Computed values

formula	space group	system	method	result
AlCdBa	I4/mmm, no. 139	lattice parameters set to BaMgAl values	DFT (r2SCAN)	density of states within about 0.2 eV of the Fermi energy 0.609 states/eV per atom
Sn$_{2}$Si$_{3}$	R3m, no. 160	-	DFT-PBEsol	density of states within about 0.2 eV of the Fermi energy 0.038 states/eV per atom
Al$_{4}$Ga$_{3}$InLa$_{2}$	Amm2, no. 38	+0.8% axial strain in the [001] direction	vdW-DF3-opt2	density of states within about 0.2 eV of the Fermi energy 0.503 states/eV per atom
Cu$_{4}$PdTa	F-43m, no. 216	-	DFT-PBEsol	density of states within about 0.2 eV of the Fermi energy 0.580 states/eV per atom; G$_{H}$ 92.31 GPa; Young's modulus (Voigt–Reuss–Hill average) 240.9 GPa; elastic constant C$_{11}$ 324.4 GPa; elastic constant C$_{12}$ 146.7 GPa; elastic constant C$_{44}$ 94.70 GPa